Computed values

formula & space group & system & method & remark & result \\
\hline
gas-phase dissociative ionization e⁻ + HfMe(NMe2)2 → HfMe(NMe2) + NMe2⁺ (rearranged) + 2 e⁻ & - & - & B2GP-PLYP-D3(BJ)//ωB97X-D3(BJ) & not checked against measurements; the spin-orbit correction may lower a closed shell slightly too much & thermochemical threshold E$_{th}$(0 K) 9.64 eV \\
originally unterminated anatase TiO$_{2}$(001) in which 5.5 oxygen atoms per nm² have each been exchanged for 2 fluorine & - & surface area of 1.28 nm² per cell & r2SCAN+rVV10 & the starting surface has a lower form & valence band edge of the top half of the slab, referenced to the vacuum level -9.08 eV; E$_{CBM}$ − E$_{vac}$ for the slab's top half -6.28 eV \\
amorphous indium zinc oxide with an atomic In:Zn ratio of 5:1 & - & O atom (bonded to 3 In and 1 Zn; 3.99 Å from the defect) at interstitial H (charge -1; as H on metal; nearest metals In at 1.9 Å, In at 1.9 Å, In at 3.2 Å, In at 3.2 Å and In at 3.5 Å) & r2SCAN & not checked against measurements; a learned potential made the glass; usually not the lowest form at this charge; includes a lasting rearrangement of the glass; without the cell's charged background, about 0.2 eV higher per unit of positive charge; with the core hole its sign may differ & O 1s binding energy shift without final-state effects, relative to the O average in the defect-free film -0.24 eV; initial-state O 1s core-level binding energy shift relative to the same atom in the defect-free structure -0.10 eV \\
free-standing (001) slab of monoclinic (P21/c) ZrO$_{2}$ with 6 cation layers & - & 2×1 cell, bare, 2 Al and 1 V_O per 54 Å² cell with Al substituted for Zr, dopants in the outermost cation layer & PBEsol on r2SCAN+rVV10 geometries & the same calculation in r2SCAN+rVV10 missed its lab check; the doped film is only metastable with the dopants in the middle & dopant site energy relative to the mid-film position (negative = more stable) -0.792 eV per Al \\
Al-Hf compound Al$_{3}$Hf & #139 & free-standing (101) slab, 1.16 nm thick,, D0₂₂ structure, 13 atomic layers, Al-terminated on both faces with the cut 0.90 Å above the next Al layer, 300 K, current along [010] & PBEsol on rescaled r2SCAN geometries & not checked against measurements; partly reconstructed from the ideal cut & Sharvin conductance per unit width with E$_{F}$ shifted by -0.2 eV 6.81 G₀/nm; Sharvin conductance per unit width with E$_{F}$ shifted by -0.1 eV 6.52 G₀/nm; Sharvin conductance per unit width with E$_{F}$ shifted by +0.1 eV 5.03 G₀/nm; Sharvin conductance per unit width with E$_{F}$ shifted by +0.2 eV 4.81 G₀/nm \\
diamond cubic Si & #227 & boron substitutional neighboring interstitial carbon, net magnetization 0 μB (q = +1), 1 μB (q = 0) & DD-r2SCAN & one vibration describes it poorly; the carrier changes its orbital on the way; such barriers missed their lab check, and real ones can be far lower & classical barrier to hole trapping by the defect in charge state 0, from configuration-coordinate curves 0.03 eV \\
initially clean Ge(100)-p(2×2) with buckled dimers after adsorption of 1.6 S atoms per nm² & - & reaction S(g) → S(surface), surface area of 1.28 nm² per cell & rev-vdW-DF2//r2SCAN+rVV10 & r2SCAN+rVV10 missed its lab check on metals; a rebuilt layer, which a real surface needn't reach & average reaction energy from zero to this coverage -4.20 eV \\
beta-Si$_{3}$N$_{4}$ & #176 & phosphorus incorporated on the silicon sublattice neighboring titanium incorporated on the silicon sublattice, charge -2, spin 1/2, about C1 symmetry, nucleus: Ti with 4 N at 1.93 to 1.99 Å, part of the defect and with the most spin & PBEsol on HSE06 geometries & not checked against measurements & C$_{Q}$(⁴⁷Ti) -58.1 MHz \\
gaseous i-C3F7I & - & name: heptafluoro-2-iodopropane & G0W0@ωB97X-D3(BJ)//ωB97X-D3(BJ) & not checked against measurements & negative of the energy of occupied level 11 relative to vacuum, counted from the highest, degenerate levels grouped 20.9 eV; negative of the energy of occupied level 12 relative to vacuum, counted from the highest, degenerate levels grouped 21.3 eV; negative of the energy of occupied level 13 relative to vacuum, counted from the highest, degenerate levels grouped 21.5 eV; negative of the energy of occupied level 14 relative to vacuum, counted from the highest, degenerate levels grouped 22.6 eV; negative of the energy of occupied level 15 relative to vacuum, counted from the highest, degenerate levels grouped 23.3 eV; negative of the energy of occupied level 16 relative to vacuum, counted from the highest, degenerate levels grouped 24.6 eV \\
clean GaN(10-10) & - & C atom (bonded to 3 H and N; one of 2 alike) of intact adsorbed HNMe2, θ = 1.01 nm⁻² & HSE06 ΔSCF on r2SCAN+rVV10 geometries & its lab check passed, but had no case like this & C 1s BE (vs. E$_{vac}$ of the adsorbate-free surface, one-point calibration to experiment) 291.52 eV \\
Mo(110)/a-SiO$_{2}$/Mo(110) (+1.8 O/nm²) & - & Mo atom (bonded to 1 C at 1.96 Å, 1 O at 2.22 Å and 6 Mo at 2.58 to 3.31 Å; bonded to the added C; in the electrode's outer plane) at interstitial C (0.3 Å outside the electrode's outer plane) in a stack & r2SCAN & one small model of the interface; the stack has a lower, rebuilt form & Mo Bader charge (ground state) 0.55 e \\
cubic Y$_{2}$O$_{3}$ & #206 & zirconium incorporated on the yttrium sublattice neighboring interstitial hydrogen, charge -1, C1 symmetry, local vibrational mode: the 2nd highest of 3 & RPBE at r2SCAN's lattice & - & harmonic frequency 1088 cm-1 \\
(-111)-oriented monoclinic HfO$_{2}$ with a hydroxylated surface holding 2.3 terminal OH, 2.3 bridged OH and 2.3 H$_{2}$O per square nanometre & - & surface O atom (bonded to H and Hf; accepting an H bond from N, donating an H bond to O; level with the adsorbate-free surface's top heavy atom) beside reacted Zr(NMe2)4 (turned into C8H26N4Zr (with H2 from the slab, on O)), θ = 0.76 nm⁻² & HSE06 ΔSCF on r2SCAN+rVV10 geometries & its lab check passed, but had no case like this; other products may be lower & O 1s BE (vs. E$_{vac}$ of the adsorbate-free surface, one-point calibration to experiment) 535.04 eV; O 1s core-level shift with respect to the substrate line 0.31 eV \\
MoC & P-6m2 & Fe on C's site & optB86b-vdW on r2SCAN geometries & not checked against measurements & defect formation energy of dissolved Fe, carbon chemical potential from diamond, Fe from its bulk 4.41 eV \\
interstitial carbon near the 4H-SiC(1-100)/SiO$_{2}$ interface & - & 1.0 Å into the amorphous SiO2 from interface 2, bonded to 1 C + 1 O at charge +2, bonded to 1 C + 1 O + 1 Si at charge -2 & HSE06 & one site in one model; one charge is only metastable; includes a wider rearrangement of the stack; the defect moves or rebonds away from this site; not converged with the cell's size; this method missed its lab check & ε(0/-1) − E$_{VBM}$, 4H-SiC 3.97 eV; depth of the 0/-1 charge transition level below the conduction band edge of 4H-SiC -0.83 eV; 0/-1 trap level above the valence band edge of amorphous SiO$_{2}$ 6.44 eV; trap depth below the conduction band of amorphous SiO$_{2}$, 0/-1 transition 1.03 eV \\
c-In$_{2}$O$_{3}$ & - & nitrogen incorporated on the oxygen sublattice neighboring interstitial hydrogen, total spin moment of 1 μB in the +1 charge state and 0 μB in the 0 charge state, with a metastable structure in the +1 charge state & DD-r2SCAN + one-dimensional multiphonon theory with HSE06 coupling & one charge is never the lowest (negative U); other routes probably dominate; depends on where the coupling is taken; such values missed their lab check badly, and real capture can be far faster & σ$_{n}$(T = 300 K) for direct multiphonon capture of an electron at a defect of charge +1 3.1e-18 cm² \\